WPtSe₄ (space group P2/m) (at 1 GPa) was studied in r2SCAN+rVV10, where its computed band gap equals 0.00 eV. AgCrS2 (space group R3m) was studied in PW91, where its computed band gap equals 0.75 eV. Within vdW-DF-C09, CoPt₂NiSi₄ (space group Pm) (+2% axial strain in the [001] direction) is found to have a computed band gap of 0.00 eV. Within HSE06@PBE, KLaSn₂O₆ (space group P4/mmm) is found to have a computed band gap of 3.53 eV.